First-principles data

Crystal & System & Method & Remark & Result \\
\hline
amorphous ternary oxide containing indium and zinc in a mole ratio of 1 to 5 & O atom (bonded to 1 In and 2 Zn at 1.90 to 2.09 Å), defect-free, melt-quenched sample 3 & LAK on r²SCAN geometries & such values missed their lab check; a learned potential made the glass & ¹⁷O quadrupolar coupling constant C_Q 2.40 MHz \\
amorphous In-Ga oxide (In:Ga = 1:5) & O atom (neighbours Ga at 1.84 Å (which has 5 O), Ga at 1.88 Å (4 O), Ga at 2.05 Å (4 O); 2.45 Å from the defect) at an O vacancy with one H 2.2 Å away (charge -1; as H on metal; the missing O was bonded to 3 Ga; the metals nearest to the vacant site are Ga at 1.5 Å, Ga at 1.6 Å, Ga at 2.2 Å, In at 3.2 Å and Ga at 3.4 Å) & r2SCAN meta-GGA & such values missed their lab check; a learned potential made the glass; metals trap two of the electrons, and in HSE06 such forms are almost never as stable as charge +1 & ¹⁷O quadrupolar coupling constant C_Q 5.96 MHz; EFG asymmetry parameter η 0.64 \\
amorphous In-Ga-Zn oxide (In:Ga:Zn = 2:3:1) & O atom (bonded to 3 Ga at 1.84 to 1.98 Å), defect-free, quenched sample 5 & r²SCAN with semicore states & such values missed their lab check; a learned potential made the glass & ¹⁷O quadrupolar coupling constant C_Q 5.92 MHz \\
amorphous ternary oxide containing gallium and zinc in a mole ratio of 1 to 1 & O atom (bonded to 2 Ga and 1 Zn; 3.17 Å from the defect) at an O vacancy holding one H (charge +1; as H on metal; the missing O was bonded to 2 Ga and 1 Zn; nearest metals Ga at 1.8 Å, Zn at 2.0 Å, Ga at 3.1 Å, Ga at 3.5 Å and Zn at 3.6 Å) & r2SCAN meta-GGA & such values missed their lab check; a learned potential made the glass & ¹⁷O quadrupolar coupling constant C_Q 4.72 MHz; EFG asymmetry parameter η 0.55 \\
amorphous ternary oxide containing indium and gallium in a mole ratio of 2 to 1 & O atom (bonded to 1 In and 2 Ga; to 2 In and 2 Ga without the defect; 2.74 Å from the defect) at interstitial H (charge -1; as H on metal; nearest metals In at 1.8 Å, In at 2.0 Å, Ga at 2.4 Å, Ga at 3.3 Å and Ga at 3.6 Å) & r2SCAN meta-GGA & such values missed their lab check; a learned potential made the glass; usually not the lowest form at this charge & ¹⁷O quadrupolar coupling constant C_Q 5.35 MHz; EFG asymmetry parameter η 0.46 \\
a-InGaZnO (In:Ga:Zn = 3:1:1) & O atom (bonded to 3 In and 1 Ga at 1.88 to 2.29 Å), defect-free, melt-quenched sample 6 & r²SCAN with semicore states & such values missed their lab check; a learned potential made the glass & ¹⁷O quadrupolar coupling constant C_Q -2.45 MHz \\
low-density amorphous structure of InGaZnO$_4$ at 5.24 grams per cubic centimetre & O atom (bonded to 1 In and 2 Zn; 3.86 Å from the defect) at an O vacancy with one H 2.3 Å away (charge +1; as H on metal; the missing O was bonded to 1 In, 1 Ga and 1 Zn; the metals nearest to the vacant site are In at 2.1 Å, Zn at 2.4 Å, Ga at 3.3 Å, In at 3.5 Å and Zn at 3.7 Å) & HSE06 on r²SCAN geometries & such values missed their lab check; a learned potential made the glass; includes a lasting rearrangement of the glass & ¹⁷O quadrupolar coupling constant C_Q 2.74 MHz \\
amorphous In-Ga-Zn oxide (In:Ga:Zn = 1:1:2) & O atom (bonded to 4 Zn at 1.92 to 2.06 Å), defect-free, quenched sample 8 & LAK on r²SCAN geometries & such values missed their lab check; a learned potential made the glass & ¹⁷O quadrupolar coupling constant C_Q -2.46 MHz \\
a-InGaZnO (In:Ga:Zn = 4:1:1) & O atom (neighbours In at 2.10 Å (which has 6 O), In at 2.13 Å (6 O), In at 2.18 Å (5 O), In at 2.39 Å (4 O); 3.07 Å from the defect) at an O vacancy (charge 0; the missing O was bonded to 4 In; nearest metals In at 1.9 Å, In at 2.2 Å, In at 2.3 Å, In at 2.7 Å and In at 3.9 Å) & r2SCAN meta-GGA & such values missed their lab check; a learned potential made the glass & ¹⁷O quadrupolar coupling constant C_Q 2.98 MHz; EFG asymmetry parameter η 0.58 \\
amorphous ternary oxide containing gallium and zinc in a mole ratio of 5 to 1 & O atom (bonded to 2 Ga and 1 Zn; 2.41 Å from the defect) at an O vacancy (charge 0; the missing O was bonded to 2 Ga and 1 Zn; nearest metals Ga at 1.4 Å, Ga at 1.6 Å, Zn at 2.3 Å, Ga at 2.8 Å and Ga at 3.2 Å) & LAK on r²SCAN geometries & such values missed their lab check; a learned potential made the glass & ¹⁷O quadrupolar coupling constant C_Q 5.62 MHz \\
amorphous ternary oxide containing indium and zinc in a mole ratio of 1 to 1 & O atom (bonded to 2 In and 2 Zn at 1.97 to 2.36 Å), defect-free, melt-quenched sample 6 & LAK on r²SCAN geometries & such values missed their lab check; a learned potential made the glass & ¹⁷O quadrupolar coupling constant C_Q 2.58 MHz \\
a-InGaZnO (In:Ga:Zn = 2:1:2) & O atom (bonded to 2 In and 1 Ga; 3.12 Å from the defect) at interstitial H (charge -1; as H on metal; nearest metals Ga at 1.7 Å, In at 1.8 Å, Zn at 3.0 Å, In at 3.0 Å and Zn at 3.1 Å) & r2SCAN meta-GGA & such values missed their lab check; a learned potential made the glass; usually not the lowest form at this charge; includes a lasting rearrangement of the glass & ¹⁷O quadrupolar coupling constant C_Q 5.23 MHz; EFG asymmetry parameter η 0.54 \\
amorphous ternary oxide containing indium and zinc in a mole ratio of 5 to 1 & O atom (bonded to 4 In; 3.02 Å from the defect) at an O vacancy (charge 0; the missing O was bonded to 2 In and 1 Zn; nearest metals In at 1.2 Å, In at 2.1 Å, Zn at 2.2 Å, Zn at 3.1 Å and In at 3.4 Å) & LAK on r²SCAN geometries & such values missed their lab check; a learned potential made the glass & ¹⁷O quadrupolar coupling constant C_Q 1.59 MHz \\
amorphous ternary oxide containing indium and gallium in a mole ratio of 1 to 2 & O atom (bonded to 1 In and 2 Ga at 1.85 to 2.45 Å), defect-free, melt-quenched sample 8 & LAK on r²SCAN geometries & such values missed their lab check; a learned potential made the glass & ¹⁷O quadrupolar coupling constant C_Q 4.15 MHz \\
amorphous ternary oxide containing indium and zinc in a mole ratio of 2 to 1 & O atom (bonded to 3 In; 3.64 Å from the defect) at interstitial H (charge +1; as a hydroxyl; nearest metals Zn at 2.4 Å, In at 2.6 Å, In at 2.8 Å, In at 2.8 Å and In at 3.4 Å) & r2SCAN meta-GGA & such values missed their lab check; a learned potential made the glass; includes a lasting rearrangement of the glass & ¹⁷O quadrupolar coupling constant C_Q 4.64 MHz; EFG asymmetry parameter η 0.70 \\
a-InGaZnO (In:Ga:Zn = 2:1:3) & O atom (bonded to 3 In; 2.99 Å from the defect) at an O vacancy with one H 3.7 Å away (charge +1; as H on metal; the missing O was bonded to 3 In and 2 Zn; the metals nearest to the vacant site are Zn at 2.2 Å, In at 2.2 Å, In at 2.3 Å, In at 2.5 Å and Zn at 2.5 Å) & HSE06 on r²SCAN geometries & such values missed their lab check; a learned potential made the glass & ¹⁷O quadrupolar coupling constant C_Q 5.64 MHz \\